DFT results

Task: estimate the mBEEF result for CrFe4Ir4 [I4/mmm, #139] (remark: doubtful: it includes the strain energy of another functional's geometry).
Answer: alloy formation enthalpy from the I4/mmm parent compounds Fe5Ir4 and Cr5Ir4 38.07 meV atom⁻¹